Simulation summary

With rev-vdW-DF2, we obtain for orthorhombic BaPbSn2O6 (space group Amm2, #38) ((001)-plane biaxial strain: +1.6%) an E_strain of 5.857 meV per atom and a mean in-plane stress (negative in compression) of 4.279 GPa. Calculations on monoclinic CoAsP (space group P21, #4) ((001)-plane biaxial strain: -3.6%) with DFT (PBE) yield an E_strain of 43.43 meV per atom.